Simulation summary

When MgIn2Ga2 [P4/mbm] is calculated with DFT-r2SCAN, the electronic density of states near the Fermi level (within about 0.4 eV) is 0.417 states/eV per atom.